Sc₂TiNi₉ [P4/mmm], neutral B at an interstitial site, 48 atoms/cell by r2SCAN -> density of states within about 0.4 eV of the Fermi energy 0.710 states/eV per atom
Sc₅Si₃ [P6₃/mcm], substitutional Ta impurity at the Sc site (8-fold site), 1 out of 30 by r²SCAN+SOC -> density of states within about 0.4 eV of the Fermi energy 0.619 states/eV per atom